Calculations on Hf2Nb2Fe4Ge3Si4 (I4/mmm) with r2SCAN yield an atomic volume of 14 Å3/atom.
Calculations on Y2Zr2O7 (No. 6) with r2SCAN yield a density of 5.47 g/cc and an atomisation energy per atom of 7.36 eV atom⁻¹.
With r2SCAN, we obtain for NbPt3Si (No. 123) an E_f of -0.8 eV atom⁻¹.
With r2SCAN, we obtain for Ti2TaCN2 (Immm) a calculated bandgap energy of 0.0 eV.
With r2SCAN, we obtain for Fr3OI (No. 221) a bulk modulus B0 of 16 GPa.
With HSE06, we obtain for Na7NbO6 (P213) a calculated min. direct gap of 3.46 eV and a calculated band gap in the presence of spin-orbit coupling of 3.46 eV.
Calculations on InNbTe3 (No. 143) with r2SCAN+rVV10 yield a density of 6.25 g/cc, a signed distance to the hull of all other phases (positive above) of 91 meV atom⁻¹, an atomisation energy per atom of 3.80 eV atom⁻¹ and a DOS(EF) of 0.34 per eV per atom.
With r2SCAN, we obtain for ScTiTa2B8 (Pmmm) a density of 8.25 g/cc, a signed distance to the hull of all other phases (positive above) of 4 meV atom⁻¹, an atomisation energy per atom of 7.13 eV atom⁻¹ and a DOS(EF) of 0.19 per eV per atom.
Calculations on SrAl3Ge2 (No. 12) with r2SCAN yield a calculated bandgap energy of 0.0 eV.
Calculations on In2SiO3 (No. 36) with r2SCAN yield a density of 4.60 g/cc, a signed distance to the hull of all other phases (positive above) of 27 meV atom⁻¹ and an atomisation energy per atom of 5.01 eV atom⁻¹.
Calculations on Co2Rh3Ge3 (No. 55) with r2SCAN yield an E_f of -0.3 eV atom⁻¹.
Calculations on MnP-type FeS with r2SCAN+rVV10 yield a net magnetic moment μ of 0.0 μB/atom.
Calculations on NiSiO4 (No. 8) with r2SCAN+U yield a largest site-resolved magnetic moment of 1.68 μB, a saturation magnetisation μ_0M_s of 0.13 T and a magnetic energy difference ΔE = E_other − EFM (lowest-energy other order) of -35 meV per magnetic atom.
Calculations on MgNiCr4S8 (I-4m2) with r2SCAN yield an E_f of -1.1 eV atom⁻¹.
With r2SCAN, we obtain for ordered Ba1.5Sr0.5MgIrO6 (No. 224) an atomic volume of 13 Å3/atom.
Calculations on HgBeSe2 (I-42d) with HSE06 yield a calculated min. direct gap of 1.90 eV.
Calculations on Co2Au2Se5 (No. 6) with r2SCAN+rVV10 (remark: the magnetic order is undecided) yield a largest site-resolved magnetic moment of 1.12 μB, a saturation magnetisation μ_0M_s of 0.13 T, an abs(P(EF)) of 69 % and a magnetic energy difference ΔE = E_other − EFM (lowest-energy other order) of 0.0 meV per magnetic atom.
With r2SCAN+DMFT at 600 K with a fixed double counting, we obtain for Sr4FeCu2ZnGe4 (No. 156) (double counting: fixed, kelvin: 600) a magnetic-ion share of the DMFT DOS at the gap edge where that share is smaller (0 if gapless or if a wide band sets the gap) of 0.00 %.
With r2SCAN, we obtain for YThAu2AlSn (P-4m2) a calculated bandgap energy of 0.3 eV.
With r2SCAN, we obtain for Mn2Cu (No. 71) a net magnetic moment μ of 0.0 μB/atom.
Calculations on AlPO4 (I-42m) with r2SCAN yield a net magnetic moment μ of 0.0 μB/atom.
With r2SCAN+U, we obtain for ordered CrBr1.5Cl1.5 (No. 155) (remark: not an altermagnet) a transport spin polarization for the optimal current direction of 0.00 %, a largest altermagnetic band splitting of 0.00 eV and an avg. altermagnetic splitting ΔE_avg of 0.000 eV.
With r2SCAN+DMFT at 600 K with a fixed double counting, we obtain for LiTi4V3N8 (No. 166) (double counting: fixed, bands: r2scan, kelvin: 600) a magnetic-ion share of the DMFT DOS at the gap edge where that share is smaller (0 if gapless or if a wide band sets the gap) of 0.00 %.
With r2SCAN, we obtain for Zn2Fe6S11 (C2) a largest site-resolved magnetic moment of 3.43 μB, a saturation magnetisation μ_0M_s of 0.00 T and a magnetic energy difference ΔE = E_other − EFM (lowest-energy other order) of -530 meV per magnetic atom.
With r2SCAN, we obtain for CuAlSn2 (No. 65) a net magnetic moment μ of 0.0 μB/atom.
Calculations on Nb5Co3 (No. 123) with r2SCAN yield a shear modulus G of 55 GPa and a Young's modulus (Y) of 151 GPa.
Calculations on CrIrSi2 (No. 14) with r2SCAN yield a density of 9.23 g/cc, a signed distance to the hull of all other phases (positive above) of 102 meV atom⁻¹, an atomisation energy per atom of 5.43 eV atom⁻¹ and a DOS(EF) of 0.31 per eV per atom.
With a learned potential, on a structure that the potential relaxed and DFT didn't, we obtain for CaCeEu2Y2Bi3Au3O18 (No. 1) a MLIP-relaxed volume (no DFT relaxation) of 14.13 Å3/atom, an energy of formation ΔEf from a machine-learned interatomic potential at the geometry optimized with that potential rather than DFT of -2.193 eV atom⁻¹ and an energy relative to competing phases from a machine-learning potential, on a geometry optimized with the potential but not with DFT of 61 meV atom⁻¹.
With r2SCAN, we obtain for SrCaSc2O5 (P21/c) a density of 4.20 g/cc, a signed distance to the hull of all other phases (positive above) of 36 meV atom⁻¹ and an atomisation energy per atom of 6.42 eV atom⁻¹.
Calculations on InSbSe (Pm) with r2SCAN+rVV10 yield a bulk modulus B0 of 22 GPa.
With r2SCAN, we obtain for Ti3Cu2Al (Fd-3m) an atomic volume of 15 Å3/atom.
Calculations on Sc2B (No. 164) with r2SCAN yield a density of 3.19 g/cc, a signed distance to the hull of all other phases (positive above) of 45 meV atom⁻¹, an atomisation energy per atom of 5.16 eV atom⁻¹ and a DOS(EF) of 0.76 per eV per atom.